Computed values

[HSE06] PrAsO₄ (space group I4₁/a) (remark: 4f moments left out): magnetic moment = 0.00 μB per atom
[r2SCAN] Ca3La3(BO3)5 (space group P63mc): magnetic moment = 0.00 μB per atom
[r2SCANh] Sc17Ir6AsO36 (space group P1): magnetic moment = 0.00 μB per atom
[r2SCAN+rVV10] ScMgB (space group P-3m1): magnetic moment = 0.00 μB per atom
[r2SCAN] Ba₂Ti₁₁O₂₄ (space group P1): magnetic moment = 0.00 μB per atom
[r2SCAN+rVV10] Bi₂In₂Te₅ (space group P-3m1): magnetic moment = 0.00 μB per atom
[HSE06] Lu3Al5O12 (space group Ia-3d): magnetic moment = 0.00 μB per atom
[PBEsol] NiGa₅ (space group I4/mcm): magnetic moment = 0.00 μB per atom
[r2SCAN] Y₇ScZr₈N₁₆ (space group P-1): magnetic moment = 0.00 μB per atom
[PBEsol] LiCa₂Cu₂ (space group Cmmm): magnetic moment = 0.00 μB per atom
[r2SCAN] CsWN2 (space group Fd-3m): magnetic moment = 0.00 μB per atom
[r2SCAN] ordered Sc₃In₀.₈₇₅Al₀.₁₂₅S₆ (space group R3): magnetic moment = 0.00 μB per atom
[r2SCAN] NpRu6Ga5 (space group Cmmm): magnetic moment = 0.11 μB per atom
[r2SCAN] CeRhSi2 (space group Cmcm): magnetic moment = 0.00 μB per atom
[r2SCAN] Li₂SnN₂ (space group I-42d): magnetic moment = 0.00 μB per atom
[r2SCAN] CeRhGa₃ (space group Cmcm): magnetic moment = 0.00 μB per atom
[r2SCAN] Ac₂Ni₂Hg (space group Cmmm): magnetic moment = 0.00 μB per atom
[r2SCAN] Cu10Hg3Zn2Ge5S20 (space group C2): magnetic moment = 0.00 μB per atom
[r2SCAN] FeCo₂Pb₃ (space group Pmma): magnetic moment = 1.05 μB per atom
[r2SCAN+rVV10] HfGeTe₄ (space group Cmc2₁): magnetic moment = 0.00 μB per atom
[HSE06] In₂SnO₅ (space group Pnma): magnetic moment = 0.00 μB per atom
[r2SCAN] ScNiBN (space group P4/nmm): magnetic moment = 0.00 μB per atom
[r2SCAN] Pt3Te8 (space group R-3): magnetic moment = 0.00 μB per atom
[r2SCAN] Ni₂Ir (space group Immm): magnetic moment = 0.81 μB per atom